We ran MACE-MPA-0 (machine-learned potential) on InRh2NiC [P4/mmm] (remark: without LO-TO splitting) and found that its highest Γ-point phonon frequency is 390 1/cm.
When cubic intermetallic V3CrRu4 [No. 229] is calculated with PET-OMat-S (machine-learned potential), the average volume per atom is 13.5 Å³/atom.
We ran r²SCAN-L on Pb3HgSTe3 [Pm] and found that its average volume per atom is 38.2 Å³/atom.
We ran HISS on Ta10ZrV [C2/m] and found that its mean density of states in a window of roughly ±0.4 eV centred on EF is 1.056 states/eV per atom.
We ran optB88-vdW on tetragonal intermetallic SrYAl4 [No. 119] and found that its ΔEf is -0.40 eV atom⁻¹.
We ran DFT-r2SCAN on orthorhombic intermetallic ScCo2In [No. 65] and found that its mean density of states in a window of roughly ±0.4 eV centred on EF is 0.435 states/eV per atom.
We ran DFT-r2SCAN on monoclinic Zn2Si2SbAs3 [No. 5] and found that its average volume per atom is 22.9 Å³/atom.
When tetragonal zirconium copper germanide (Zr2CuGe) [No. 123] is calculated with r²SCAN+SOC, the mean density of states in a window of roughly ±0.2 eV centred on EF is 0.711 states/eV per atom.
When Al5P4Sb [I-4] is calculated with BEEF-vdW (remark: doubtful: it includes the strain energy of another functional's geometry), the ΔEf is -0.52 eV atom⁻¹.
When rhombohedral cadmium hafnium arsenide (CdHfAs2) [No. 166] is calculated with r²SCAN+SOC, the average volume per atom is 21.8 Å³/atom.
We ran HSEsol on monoclinic BaPAs [No. 11] (remark: doubtful: it relaxed to a cell whose proportions differ from the given one's by over 8%) and found that its calculated E_gap is 0.00 eV.
We ran r²SCAN+SOC on Li2ZnSiS2Te2 [C2] (remark: doubtful) and found that its average electron effective mass is 0.33 m_0.
When orthorhombic ordered Ti0.75Zr0.25 [No. 25] is calculated with TPSS, the mean density of states in a window of roughly ±0.2 eV centred on EF is 1.139 states/eV per atom and the ⟨vF⟩ is 2.383 10⁵ m/s.
We ran DFT-HSE06 on BaTi2P2 [I4/mmm] and found that its average volume per atom is 21.9 Å³/atom.
When Y2AsN [P4/mmm] (at 5 GPa) is calculated with vdW-DF3-opt2, the lowest optical-branch frequency at the BZ center (negative for an imaginary mode) is -150.5 1/cm.
We ran mBJ on rhombohedral Ti2Pd2GeSi [No. 160] ((0001)-plane biaxial strain: +1.2%) and found that its calculated E_gap is 0.61 eV.